Simulation summary

ruthenium monosilicide (RuSi) (#221), Ni_Si defect by RPBE (remark: not checked against measurements; it's magnetic in only some functionals) -> relative formation energy of Ni (most stable site = 0) under extreme Ru-rich conditions, at which a native defect forms at no energy cost 0.00 eV, relative formation energy of Ni (most stable site = 0) under extreme Si-rich conditions, at which a native defect forms at no energy cost 2.20 eV, formation energy relative to the most stable Ni site, at the midpoint of the chemical potential range 0.96 eV
molybdenum disilicide (MoSi2) (#139), Ni_Si defect by r²SCAN (remark: not checked against measurements; it's magnetic in only some functionals) -> relative formation energy of Ni (most stable site = 0) under extreme Mo-rich conditions, at which a native defect forms at no energy cost 0.00 eV, relative formation energy of Ni (most stable site = 0) under extreme Si-rich conditions, at which a native defect forms at no energy cost 4.52 eV, formation energy relative to the most stable Ni site, at the midpoint of the chemical potential range 0.09 eV
titanium disilicide (TiSi2) (#70), Ni_Ti defect, a shortest, b intermediate, c longest by GGA-PBEsol (remark: not checked against measurements) -> relative formation energy of Ni (most stable site = 0) under extreme Ti-rich conditions, at which a native defect forms at no energy cost 1.76 eV, relative formation energy of Ni (most stable site = 0) under extreme Si-rich conditions, at which a native defect forms at no energy cost 0.00 eV, formation energy relative to the most stable Ni site, at the midpoint of the chemical potential range 0.00 eV
Ru2Al3 (#139), Ni_Al defect, 2a sublattice of Al by GGA-PBEsol (remark: not checked against measurements) -> relative formation energy of Ni (most stable site = 0) under extreme Ru-rich conditions, at which a native defect forms at no energy cost 0.28 eV, relative formation energy of Ni (most stable site = 0) under extreme Al-rich conditions, at which a native defect forms at no energy cost 2.98 eV, formation energy relative to the most stable Ni site, at the midpoint of the chemical potential range 1.17 eV